Computed values

(Ga2Al)≡N• dangling bond near the Si$_{3}$N$_{4}$/polar Al$_{0.25}$Ga$_{0.75}$N interfaces, 0.8 Å into the Al0.25Ga0.75N from interface 2, the N face, (000-1), of Al0.25Ga0.75N against Si3N4, total charge 0, reaction: N• + H2 → N-H + H / r2SCAN (remark: one path at one site in one model; the released atom ends up bonded, not free; not checked against measurements) / reaction energy (final less initial state): -0.56 eV
an isolated pair of neutral Mo and Ru atoms, lowest electronic state found, head-on collision, by centre-of-mass energy / scalar-relativistic ωB97M-V (remark: not checked against measurements) / distance of closest approach (at 1000 eV): 0.679 Å / distance of closest approach (at 3000 eV): 0.4812 Å
SnO⁻ + Cl dissociation channel of electron attachment to an isolated SnOCl molecule / r²SCAN-D4//ωB97X-D3(BJ) (remark: not checked against measurements) / thermochemical threshold energy at 0 K: 1.32 eV
AlN (wurtzite), Sc content 50% of all cation sites, Sc in alternate (0001) layers only, stress-free, Al24Sc24N48 cell, single domain / r2SCAN / piezoelectric constant e31: -0.55 C/m² / piezoelectric constant e15: -0.30 C/m² / piezoelectric constant e31,f of a clamped film: -1.71 C/m²